Calculated properties

Formula, Symmetry, Theory, Remark, ΔH_mix relative to LaSF (P63/mmc) and LuSF (P63/mmc) [meV/atom]
monoclinic LuLaS₂F₂, "C2/m, no. 12", PET-MAD-S 1.6 (machine-learned potential), doubtful: the cell and its end members may not have kept one structure, 30.58